Crystal; Symmetry; Functional; Remark; Result
SZn; P3m1; r2SCAN; signs depend on the cell's orientation; "piezoelectric stress coefficient (e15) 0.08 C/m²; piezoelectric stress coefficient (e22) -0.04 C/m²; piezoelectric stress coefficient (e31) 0.09 C/m²; piezoelectric stress coefficient (e33) -0.16 C/m²"
CuBe2GaTe4; I-42m; r2SCAN+rVV10 and r2SCAN; signs depend on the cell's orientation; "piezoelectric stress coefficient (e14) -0.17 C/m²; piezoelectric stress coefficient (e36) -0.10 C/m²"
BiScSe3; R3m; r2SCAN+rVV10 and r2SCAN; signs depend on the cell's orientation; "piezoelectric stress coefficient (e15) 0.31 C/m²; piezoelectric stress coefficient (e22) 0.71 C/m²; piezoelectric stress coefficient (e31) 0.47 C/m²; piezoelectric stress coefficient (e33) 0.67 C/m²"
CdGe2MgP4; I-4; r2SCAN; signs depend on the cell's orientation; "piezoelectric stress coefficient (e14) 0.11 C/m²; piezoelectric stress coefficient (e15) 0.04 C/m²; piezoelectric stress coefficient (e31) 0.06 C/m²; piezoelectric stress coefficient (e36) 0.07 C/m²"